Formula  Case  Theory  Remark  Result
hydroxylated monoclinic-phase HfO₂ (001), bridging OH density 7.6 per nm²  ordered monolayer of the silanetriol C8H20O3Si (O-H* + R-Si(OH)3 → O-Si(OH)2R* + H2O, R = octyl), 3.79 molecules per nm², 1 per cell  optB88-vdW on rev-vdW-DF2 geometries  not checked against measurements; the silanes aren't cross-linked  grafting energy per molecule from the vapour onto the ungrafted surface (favourable when negative) -2.03 eV
α-cristobalite SiO2(101) with 4.9 single silanols per nm²  band of the Si-O stretch of OH bonded to Si (mixed with the motion of the slab's own bonds; the higher in wavenumber of 2 such; 2 modes per cell) at the reacting site after the step O-SiMe3* + SiCl4 → O-SiCl3* + SiMe3Cl (earlier: SiMe3(NMe2) binds at O-H and loses NMe2 as HNMe2), 1.6 nm² cell  rev-vdW-DF2  such values missed their lab check in r2SCAN+rVV10; the product may have lower forms  intensity-weighted centroid of the harmonic frequencies 961 cm⁻¹